According to HSE06, a neutral Ni vacancy (6-fold site) in AuNi5Te8 (space group I-4m2) (28-atom cell, from the pure elements) (remark: doubtful: it includes the strain energy of another functional's geometry) has an E_f of 1.68 eV.